DFT-PBE run on GeSiN2O (Cc), +1% biaxial strain in the (100) plane finished: first-shell O bond distance (max.) = 1.780 Å, perpendicular strain ε⊥ along the (100) normal = -0.412 %
DFT (LDA) run on rhombohedral Sn2Si3C4Ge (R3m, no. 160) finished: volume per atom = 13.9 Å^3/atom